Simulation summary

* InPd$_{7}$Sb$_{2}$(100) slab [I4/mmm, #139], 6.0 Å film: optB88-vdW electron work function 4.55 eV
* AlIrMgRh(110) slab [F-43m, #216], 10.7 Å film: PBEsol electron work function 4.56 eV
* FTi, substitutional O on the F site in a sheet, 1 in 18: HISS (remark: doubtful) electron work function 4.42 eV
* Cu$_{2}$Sc$_{2}$Sn(100) slab [P4/mbm, #127], 3.5 Å film: r2SCAN electron work function 3.66 eV
* UIr2Si2 [P4/nmm], (100) surface, 8.1 Å film: HSE06 (remark: not the ground state; doubtful) electron work function 4.50 eV
* In$_{4}$LaPd(110) slab [Cmcm, #63], 13.2 Å film: r2SCAN electron work function 3.61 eV
* Sc2IrAl [P4/mmm], (110) surface, 11.6 Å film: BEEF-vdW electron work function 4.19 eV
* Rh4Pt5 [I4/mmm], (110) surface, 11.6 Å film: r2SCAN electron work function 5.49 eV
* Sc5ZrP6 [C2/m], (010) surface, 5.6 Å film: HSE06 electron work function 3.86 eV
* AlPt$_{6}$Y$_{2}$, (001) film, about 12 Å thick (on the ordered crystal's own axes), with Cu for the outermost Pt: HSE06 electron work function 3.98 eV
* Ca4Ga2N [I41/amd], (110) surface, 8.4 Å film: r2SCAN electron work function 2.59 eV
* BaCa$_{4}$Zn(110) slab [P4/mmm, #123], 8.1 Å film: PBEsol electron work function 2.70 eV
* FeAsSe [P21/c], (010) surface, 14.5 Å film: HLE16 electron work function 5.72 eV
* Ge$_{2}$NSc$_{2}$Y$_{2}$(100) slab [I4/mmm, #139], 10.6 Å film: r²SCAN+SOC electron work function 3.39 eV
* CrRh [Cmmm], (100) surface, 5.7 Å film: HSE06 electron work function 4.61 eV
* As$_{6}$LaY$_{5}$(010) slab [C2/m, #12], 6.2 Å film: HISS electron work function 3.92 eV
* AuAl [P4/nmm], (100) surface, 10.6 Å film: rMS-RPBEl electron work function 4.44 eV
* Sr2CuGa [R3m], (11-20) surface, 6.5 Å film: HISS electron work function 2.77 eV
* GeLiLuNi(110) slab [F-43m, #216], 4.3 Å film: HSE06 electron work function 3.19 eV
* MoPt$_{4}$(100) slab [I4/m, #87], 6.2 Å film: GAM electron work function 5.04 eV
* InZnZr$_{4}$(100) slab [C2/m, #12], 14.6 Å film: vdW-DF-C09 electron work function 2.97 eV
* La2Sc2Ge2N [I4/mmm], (100) surface, 8.7 Å film: PBEsol electron work function 2.89 eV
* Ba$_{2}$Sr$_{2}$Zn(001) slab [I4/mmm, #139], 13.4 Å film: PBEsol electron work function 2.63 eV
* Ir8Co [I4/mmm], (100) surface, 16.1 Å film: r2SCAN (remark: doubtful) electron work function 4.83 eV
* Ni2TeSe3 [R-3m], sheet, 2 layers: optPBE-vdW electron work function 5.08 eV
* InLa$_{4}$Te$_{3}$(100) slab [I4/mmm, #139], 16.0 Å film: BLYP electron work function 2.46 eV
* AsLa$_{2}$Te(110) slab [P4/mmm, #123], 12.5 Å film: PBEsol electron work function 3.03 eV
* ZrB12 [Fm-3m], (001) surface, 3.7 Å film: sX-LDA electron work function 6.17 eV
* Pt$_{3}$V, (001) film, about 9 Å thick ({0001} on the underlying hexagonal axes), with Rh for the outermost Pt: HSE06 electron work function 5.12 eV
* AlFe$_{2}$Si(110) slab [P4/mmm, #123], 3.9 Å film: PBEsol electron work function 4.73 eV
* MgPt$_{2}$Ti$_{2}$(100) slab [P4/mbm, #127], 7.5 Å film: HSE06 electron work function 4.18 eV
* Mo$_{2}$O$_{6}$W(100) slab [P4$_{2}$/mnm, #136], 7.4 Å film: PBEsol electron work function 6.08 eV